Computed values

We ran r²SCAN on HfAsS (Immm) and found that its Hf-5d N(EF) per eV per Hf atom is 0.29, its As-4s N(EF) per eV per As atom is 0.006, its As-4p N(EF) per eV per As atom is 0.14 and its S-3p N(EF) per eV per S atom is 0.047.